Calculated properties

| compound | space group | system | theory | remark | result |
|---|---|---|---|---|---|
| monoclinic HfO2 | - | vacant O site next to a S dopant on an O site, most stable geometry for each charge state | HSE06 | not checked against measurements | relaxation volume (charge +1, Fermi level at the valence band top) 2.8 Å³; relaxation volume (charge +1, Fermi level at the conduction band bottom) 2.9 Å³ |
| Cu2O | Pn-3m, No. 224 | Zn dopant on a Cu site next to a Na dopant on a Cu site, most stable geometry for each charge state | HSE06 | not checked against measurements | relaxation volume (charge 0) 9.3 Å³ |